DFT results

MgVO3 (Cmcm), +0.8% biaxial strain in the (100) plane by PBEsol (remark: doubtful) → conduction-band effective mass 2.28 mₑ
NbSeSH (R3m), -1.5% [11-20] uniaxial strain by TM (remark: doubtful) → conduction-band effective mass 0.66 mₑ
CsPbGeO3F (P-6m2) by r²SCAN-L (remark: doubtful) → conduction-band effective mass 0.93 mₑ
Ba2HgMoO6 (Fm-3m) by PBEsol → conduction-band effective mass 2.66 mₑ
C2H8IN (C2/m), at 3 GPa by GLLB-SC → conduction-band effective mass 0.77 mₑ
CuAgSb2Se4 (Pmn21) by PBEsol+U → conduction-band effective mass 0.25 mₑ
Zn4SeTe2S (Cm), +0.8% [001] uniaxial strain by r2SCAN → conduction-band effective mass 0.15 mₑ
MgCd6S7 (R3m), +1.5% (0001) biaxial strain, out-of-plane dimension fixed by PBEsol → conduction-band effective mass 0.13 mₑ